crystal	symmetry	system	functional	ΔV/V [%]
AgHg2AlTe4	I-42m	at 3 GPa	HSE	-5.869
Pt₃Cu₂	No. 166	at a pressure of 16 GPa	r²SCAN	-5.852
ordered Sr₀.₅Ca₀.₅O	No. 123	at a pressure of 2 GPa	r²SCAN	-1.831
K₂HgSnSe₄	No. 121	at a pressure of 1 GPa	r²SCAN	-3.967
Ga₂AlP₂Sb	No. 156	at a pressure of 6 GPa	r²SCAN	-6.737
ferroelectric LiNbO3	R3c	at 12 GPa	r²SCAN	-7.948
Cd2GeSiAs4	I-4	at 3 GPa	HSE	-4.130
Si₂C₃	No. 119	at a pressure of 2.5 GPa	r²SCAN	-1.001
Ca₃La₂	No. 166	at a pressure of 8 GPa	r²SCAN	-23.62
RuCoPbO₆	No. 149	at a pressure of 6 GPa	r²SCAN	-9.617
HfMoS3Te	P3m1	at 2 GPa	r²SCAN+D3(BJ)	-4.324
Ga₂AlAs₃	No. 156	at a pressure of 1 GPa	r²SCAN	-1.284
HfSSe	P3m1	at 2 GPa	r²SCAN+D3(BJ)	-5.187
L1₁-ordered PtCu	-	at a pressure of 3 GPa	r²SCAN	-1.326
ZnAlBO₄	No. 82	at a pressure of 8 GPa	r²SCAN	-4.530
Sn₇Ge₃PbSi	No. 156	at a pressure of 3 GPa	r²SCAN	-5.303
Sb₄Se₃	No. 166	at a pressure of 2 GPa	rVV10	-4.482
Al4P2AsSb	R3m	at 4 GPa	r²SCAN	-4.695
CsZn4BiAs2	P4/mmm	at 2 GPa	r²SCAN	-5.189
AgIn₃As₂S₂	No. 115	at a pressure of 3 GPa	HSE	-4.649
GeSiCSn	No. 156	at a pressure of 10 GPa	r²SCAN	-7.931
ordered In₀.₂₅Ga₀.₇₅P₀.₇₅Sb₀.₂₅	No. 156	at a pressure of 1 GPa	r²SCAN	-1.381
Sn₃Ge₄C	No. 156	at a pressure of 6 GPa	r²SCAN	-7.330
Ca₄BiTe₂Br	No. 139	at a pressure of 1 GPa	HSE	-2.762
ordered Ge₀.₅Si₀.₅C	No. 160	at a pressure of 20 GPa	r²SCAN	-8.557
LiO	P-62m	at 6 GPa	r²SCAN	-6.291
wurtzite ZnSe	P63mc	at 1 GPa	GGA-PBEsol	-1.449
SnSi3Ge4	P3m1	at 1.5 GPa	r²SCAN	-1.953
ordered BeS₀.₅Se₀.₅	No. 115	at a pressure of 4 GPa	r²SCAN	-4.107
AgIn2AsS2	I-4m2	at 2 GPa	HSE	-3.253
MgAlGaSnAs4	I-4	at 2 GPa	HSE	-2.935
SrB₂PtO₆	No. 148	at a pressure of 4 GPa	r²SCAN	-3.017